{"compound": "Heusler TiNi2Ga", "space_group": "Fm-3m", "method": "vdW-DF-C09", "density of states within about 0.2 eV of the Fermi level [states/eV per atom]": 0.832, "mean Fermi velocity [10⁵ m/s]": 2.891}
{"compound": "monoclinic La2LuO6Y", "space_group": "No. 6", "system": "under uniaxial strain of -3.6% in the [010] direction", "method": "DFT-PBE", "volume [Å³ per atom]": 15.0}
{"compound": "VW2MoS8", "space_group": "P3m1", "system": "at 1.5 GPa", "method": "DFT (LDA)", "density of states within about 0.4 eV of the Fermi level [states/eV per atom]": 0.207, "largest spin moment on one atom [μB]": 0.000}
{"compound": "monoclinic NbO5Ta", "space_group": "No. 6", "method": "HSE06@PBE", "theoretical band gap [eV]": 3.64}